## freestanding (110)-oriented film of rocksalt MgO (Fm-3m, 10 cation layers thick), in-plane lattice constants optimized, areas taken before relaxation, unpassivated
one-shot HSE06 on r2SCAN+rVV10 orbitals and geometries results
remark: not checked against measurements; the k-mesh can miss a band edge
ionisation potential averaged over the two faces: 5.94 eV
electron affinity averaged over both surfaces: 1.90 eV
theoretical band gap (counting any surface states): 4.04 eV

## orthorhombic HfSb (Cmcm, no. 63), r²SCAN geometry, a < b < c setting
LAK results
ballistic conductance per unit area across the (001) plane: 0.275 ×10¹⁵ S/m²
ballistic conductance per unit area across the (100) plane: 0.295 ×10¹⁵ S/m²
ballistic conductance per unit area across the (010) plane: 0.249 ×10¹⁵ S/m²
ballistic conductance per unit area across the (110) plane: 0.287 ×10¹⁵ S/m²
ballistic conductance per unit area across the (101) plane: 0.291 ×10¹⁵ S/m²
ballistic conductance per unit area across the (011) plane: 0.264 ×10¹⁵ S/m²

## bimolecular oxidative-addition reaction between Mo(CO)5(g) and SiH2Cl2(g) producing Mo(SiH2Cl)Cl(CO)5(g)
transition-state theory with Eckart tunneling on ωB97M-V//ωB97X-D3(BJ) results
remark: this method missed its lab check on rates; may be far slower at low pressure
log₁₀ of the rate coefficient in cm³ molecule⁻¹ s⁻¹ at 100 °C in the high-pressure limit: -16.9
log₁₀ of the rate coefficient in cm³ molecule⁻¹ s⁻¹ at 200 °C in the high-pressure limit: -16.5
log₁₀ of the rate coefficient in cm³ molecule⁻¹ s⁻¹ at 300 °C in the high-pressure limit: -16.2
log₁₀ of the rate coefficient in cm³ molecule⁻¹ s⁻¹ at 400 °C in the high-pressure limit: -16.0

## the gas-phase dissociative ionization e⁻ + Mo(CO)(CNMe) → Mo(CO) + CNMe⁺ + 2 e⁻, CNMe: methyl isocyanide
CCSD(T)//ωB97X-D3(BJ) results
remark: not checked against measurements; some of this molecule's thresholds have a large triples correction; a ground state's spin is unsure
thermodynamic threshold energy at 0 K: 13.05 eV

## 4H-SiC (P63mc, no. 186), defect pair of a Si vacancy and C-site F, 4H, q = -1, Cs symmetry
RPBE at r2SCAN's lattice results
average distance between the defect F atom and 2 neighboring Si atoms: 1.953 Å

## zinc-blende SiGe (F-43m, no. 216), B interstitial, ordered alloy, total magnetic moment 0 μB for q = +1 and 1 μB for q = 0, metastable configuration for q = 0
hybrid DFT (HSE06) results
remark: one charge is never the lowest (negative U)
(+/0) thermodynamic transition level above the valence band edge: 1.04 eV
(+/0) thermodynamic transition level below the conduction band edge: 0.05 eV

## gaseous HCHO, name: formaldehyde
ωB97X-D3(BJ) results
ZPE: 0.732 eV

## monoclinic HfO2, space group P21/c, with Si substituted on 6.25% of the cation sublattice, -3% biaxial strain relative to the polar phase's (001) plane, lowest-energy orientation for this phase, one Hf30Si2O64 SQS cell
r2SCAN+rVV10 results
remark: not checked against measurements
orientationally averaged static dielectric constant, clamped cell: 17.3
static ε_zz at fixed strain, z along the film normal, the long axis along z and the twofold axis normal to z: 14.9
orientationally averaged ε_∞: 4.56
lowest principal low-frequency permittivity at constant strain, electronic plus ionic: 14.6
intermediate principal component of the static permittivity tensor (clamped): 18.2
maximum principal value of the clamped static dielectric tensor (constant strain): 19.1

## reaction [Ga(H2O)6]³⁺ + C7H3NO4²⁻ ⇌ [Ga(C7H3NO4)(H2O)3]⁺ + 3 H2O in aqueous solution, ligand, in any protonation state: dipicolinate
PBE0-D3(BJ)/SMD//B3LYP-D4 with 12 explicit outer waters results
remark: the same calculation in ωB97M-V/SMD missed its lab check; the method's mean absolute error on like measurements is 2.2 log units; a structure keeps a stray imaginary mode
log stability constant (log₁₀ K) at 25 °C: 16.8

## gaseous Rh(py), name: (pyridine)rhodium
ωB97M-V//ωB97X-D3(BJ) results
remark: not checked against measurements
adiabatic electron affinity EA_ad (anion undergoes rearrangement): 0.46 eV

## trigonal Ag5Pb2O6 (P-31m, no. 162), structure optimized with r2SCAN
r2SCAN + SOC + Boltzmann transport with a constant mean free path results
remark: the same calculation in r2SCAN missed its lab check
Hall carrier concentration n_H at 295 K (from the magnitude of the mean R_H): 0.694 ×10²² cm⁻³
Hall mobility μ_H at 295 K per nanometer of mean free path: 1.81 cm2/V·s

## gaseous AlMe3(py)⁺, doublet, cation of: trimethyl(pyridine)aluminium
ωB97X-D3(BJ) results
ZPE: 5.386 eV

## MoOCl* → MoO* + Cl* on the Si-terminated (10-11) surface of hexagonal MoSi2
harmonic transition-state theory on optB88-vdW//rev-vdW-DF2 results
remark: the same calculation in rev-vdW-DF2 missed its lab check on barriers
log10 of the forward rate constant in s⁻¹ at 200 °C: 2.7
log10 of the forward rate constant in s⁻¹ at 300 °C: 4.5
log10 of the forward rate constant in s⁻¹ at 400 °C: 5.7
log₁₀(k_−1/s⁻¹), reverse step, per site with θ = 1 for each reacting adsorbate, T = 300 °C: 7.0

## (-111) face of bare monoclinic ZrO2, ordered monolayer of the thiol C10H5F17S (R-SH → RS* + H*, R = 1H,1H,2H,2H-perfluorodecyl, H* on a surface anion)
r2SCAN+rVV10 on rev-vdW-DF2 geometries results
remark: this kind of calculation missed its lab check; at one density or more, protons moved, so the layer isn't quite the equation's product
packing density with the lower energy per molecule (2.25 vs. 3.38): 2.25 molecules/nm²

## vitreous SiO2, one NH3 molecule, at the migration bottleneck of one glass model, inside a ring with 9 Si and 9 O members, centred 1.99 Å from the nearest atom before gas insertion, tightest contact 2.14 Å from guest H to host O
transition-state theory on r2SCAN+rVV10 results
remark: not checked against measurements; a learned potential made the glass; a lower path may be missing; uncertain by an order of magnitude or more; a real film may be far more permeable
log10 of that cell's dilute-gas permeability in mol/(m s Pa) at 200 °C: -18.4
log10 of that cell's dilute-gas permeability in mol/(m s Pa) at 400 °C: -17.5
log10 of that cell's dilute-gas permeability in mol/(m s Pa) at 900 °C: -16.5

## cubic BAs, N interstitial, defect charge +1, concentration 1e20 cm⁻³, carrier-phonon scattering not included
HSE06 (partly with r2SCAN force constants) + T-matrix and Boltzmann transport results
remark: the same calculation in r2SCAN missed its lab check on dopants that give free carriers; from a small supercell, whose images affect the defect strongly; rough, as an atom is too loosely held to be harmonic
average phonon-defect relaxation rate 1/τ at 1.5 THz, force-constant change only: 0.68 ns⁻¹
average phonon-defect relaxation rate 1/τ at 2 THz, force-constant change only: 2.7 ns⁻¹
average phonon-defect relaxation rate 1/τ at 3 THz, force-constant change only: 30 ns⁻¹
average phonon-defect relaxation rate 1/τ at 4 THz, force-constant change only: 130 ns⁻¹
average phonon-defect relaxation rate 1/τ at 6 THz, force-constant change only: 51 ns⁻¹
average phonon-defect relaxation rate 1/τ at 8 THz, force-constant change only: 33 ns⁻¹

## amorphous Ga-Zn oxide (Ga:Zn = 1:5), O atom (bonded to 4 Zn; 2.94 Å from the defect) at an O vacancy holding one H (charge +1; as H on metal; the missing O was bonded to 4 Zn; nearest metals Zn at 1.7 Å, Zn at 2.1 Å, Zn at 2.8 Å, Zn at 3.2 Å and Zn at 3.6 Å)
DFT (r2SCAN) results
remark: not checked against measurements; a learned potential made the glass; includes a lasting rearrangement of the glass; without the cell's charged background, about 0.2 eV higher per unit of positive charge; with the core hole its sign may differ
initial-state O 1s binding energy relative to the average for oxygen in the defect-free film: 0.08 eV
O 1s BE shift (initial state only, same atom, defective minus pristine): 0.26 eV

## distorted form of the adsorbate-free c-TaN(100) surface, surface N atom (bonded to Ta, and to 2 Si of the adsorbate; 1.3 Å above the adsorbate-free surface's top heavy atom) beside reacted trisilylamine (split into SiH2 (on N and Ta), 3 × H (on Ta) and H4NSi2 (on N and Ta)), surface coverage 0.65 nm⁻²
r2SCAN+rVV10 results
remark: the thin slab distorts; the surface is metastable, as it has a lower form; other products may be lower
nitrogen–tantalum bond length: 2.01 Å
closest N–Si contact distance to the adsorbate: 1.74 Å
distance from N to its farthest bonded Si neighbour in the adsorbate: 1.77 Å

## exchange reaction Ga(CH3)3(g) + AlCl3(g) → Ga(CH3)2Cl(g) + Al(CH3)Cl2(g)
ωB97M-V//ωB97X-D3(BJ) results
remark: not checked against measurements
ΔH_rxn at 298 K: -13.9 kJ/mol
reaction Gibbs energy Δ_rG at 100 °C and 1 bar: -20.3 kJ/mol
reaction Gibbs energy Δ_rG at 200 °C and 1 bar: -22.0 kJ/mol
reaction Gibbs energy Δ_rG at 300 °C and 1 bar: -23.8 kJ/mol
reaction Gibbs energy Δ_rG at 400 °C and 1 bar: -25.5 kJ/mol

## tetragonal TiAl3 (I4/mmm, no. 139), Cl trapped at a vacancy of Al, lowest in energy of the symmetry-distinct Al sites
RPBE on rescaled r2SCAN geometries results
remark: not checked against measurements
log10 of the vacancy-to-host-atom ratio at which half of the chlorine is trapped at 100 °C: -61.6
log10 of the vacancy-to-host-atom ratio at which half of the chlorine is trapped at 400 °C: -34.4
log10 of the vacancy-to-host-atom ratio at which half of the chlorine is trapped at 800 °C: -21.8

## gaseous Ru(CO)3(PF3), name: tricarbonyl(trifluorophosphine)ruthenium
ωB97M-V//ωB97X-D3(BJ) results
contribution of ruthenium 4d atomic orbitals to the molecular orbital that loses an electron on vertical ionization: 61 %
contribution of carbon 2p atomic orbitals to the molecular orbital that loses an electron on vertical ionization: 12 %
contribution of oxygen 2p atomic orbitals to the molecular orbital that loses an electron on vertical ionization: 9 %
contribution of phosphorus 3p atomic orbitals to the molecular orbital that loses an electron on vertical ionization: 5 %
contribution of phosphorus 3s atomic orbitals to the molecular orbital that loses an electron on vertical ionization: 4 %
hole-orbital RMS radius (vertical ionisation): 1.7 Å

## GaN, Pt interstitial, total magnetization (μB): 1 for q = +1, 0 for q = 0
DFT (r2SCAN) results
remark: such values missed their lab check
energy released on relaxing charge state +1 from the equilibrium geometry of charge state 0 to its own: 0.50 eV
Huang–Rhys factor for lattice relaxation after the charge-state change 0 → +1, evaluated in charge state +1: 11
1D effective phonon energy ħΩ, charge +1, +1/0 CCD: 37 meV
energy released on relaxing charge state 0 from the equilibrium geometry of charge state +1 to its own: 0.53 eV
Huang–Rhys factor for lattice relaxation after the charge-state change +1 → 0, evaluated in charge state 0: 11
1D effective phonon energy ħΩ, charge 0, +1/0 CCD: 40 meV

## clean Ag(111), ordered monolayer of the thiol C11H24S (R-SH → RS* + ½ H2, R = undecyl), molecular coverage 5.56 nm⁻², 2 per periodic cell
rev-vdW-DF2 results
remark: this kind of calculation missed its lab check; without the metal adatoms that real thiolates bind; such tilts were far too large
avg. tail tilt vs. surface normal: 16 degrees

## O vacancy near the amorphous HfO2/amorphous InGaZn4O7 interface, 4.0 Å deep in the a-InGaZn4O7 layer measured from interface 2, bonded to 1 Ga and 2 Zn
hybrid DFT (HSE06) results
remark: one site in one model
total spin moment in charge state +1: 1 Bohr magnetons
minimum Ga-Zn distance across the vacancy (q = +1): 3.49 Å
max. Hirshfeld spin per atom (Ga, q = +1): 0.47 Bohr magnetons